Simulation summary

Crystal  System  Theory  Remark  Result
clean MgO(100)  surface O atom (bonded to 5 Mg, and to Zn of the adsorbate; 0.1 Å above the adsorbate-free surface's top heavy atom) beside intact adsorbed ZnEt2, coverage 0.71 per nm²  r2SCAN+rVV10  -  length of the shortest oxygen–magnesium bond 2.13 angstrom; length of the longest oxygen–magnesium bond 2.20 angstrom; interatomic distance of the O-Zn bond (substrate to adsorbate) 2.12 angstrom
pair of neutral Ni and Xe atoms in vacuum  lowest electronic state found, classical scattering by the repulsive part of the potential, by centre-of-mass energy  scalar-relativistic r2SCAN  not checked against measurements  elastic momentum-transfer cross section Qm at 100 eV 4.30 Å²; elastic momentum-transfer cross section Qm at 300 eV 2.78 Å²; elastic momentum-transfer cross section Qm at 1000 eV 1.56 Å²; elastic momentum-transfer cross section Qm at 3000 eV 0.824 Å²